Q: What does r²SCAN on r²SCAN+rVV10 geometries give for a surface O atom (bonded to Si, and to Sb of the adsorbate; 0.4 Å below the adsorbate-free surface's top heavy atom) beside the adsorbed product of the step O-H* + Sb(NMe2)3 → O-Sb(NMe2)2* + HNMe2 on silanol-terminated SiO2 (α-cristobalite, (101) face) with 4.9 single ≡Si–OH sites per nm² (at a coverage of 0.61/nm²) (remark: the product may have lower forms; less sure, as electrons probably drifted into a level that the hole pulls down)?
A: The final-state Bader charge of O, including the core-hole charge is -0.85 e.

Q: What does r²SCAN on r²SCAN+rVV10 geometries give for a surface O atom (bonded to 3 Zr, and to Al of the adsorbate; 0.5 Å below the adsorbate-free surface's top heavy atom) beside intact adsorbed AlMe2(OiPr) on ZrO2(-111) (monoclinic, clean surface) (at a coverage of 0.75/nm²)?
A: The initial-state Bader charge of O (no core hole) is -1.50 e and the final-state Bader charge of O, including the core-hole charge is -0.90 e.

Q: What does r²SCAN on r²SCAN+rVV10 geometries give for an O atom (bonded to C, and to Ti of the surface; accepting an H bond from O) of intact adsorbed hexafluoroacetylacetone (enol) on TiO2(101) (anatase, clean surface) (at a coverage of 0.86/nm²) (remark: at best metastable, as a reacted form is lower)?
A: The initial-state Bader charge of O (no core hole) is -1.17 e, the final-state Bader charge of O, including the core-hole charge is -0.71 e and the core-hole-induced increase in the adsorbate's Bader electron count (overestimates CT) is 0.30.

Task: estimate the r²SCAN on r²SCAN+rVV10 geometries result for an O atom (in Cl2MoO2; bonded to Mo, and to Sn of the surface) of reacted MoO2Cl2 (turned into Cl2FMoO2 (with F from the slab, on F and Sn)) on fluorinated rutile SnO2(110), with 4.7 terminal F and 4.7 bridging F per nm² (coverage 0.78 per nm²) (remark: other products may be lower).
Answer: initial-state Bader charge of O (no core hole) -1.08 e, final-state Bader charge of O, including the core-hole charge -0.71 e and core-hole-induced increase in the adsorbate's Bader electron count (overestimates CT) 0.29